First-principles data

Mo(110) carrying one adatom, added Mo atom (originally bonded to 4 Mo) carrying 6 CO, 1.75 nm² cell by r2SCAN+rVV10 (remark: a state may be metastable) → shortest molybdenum–surface bond length 2.83 Å, N_b(Mo–surface), remaining 3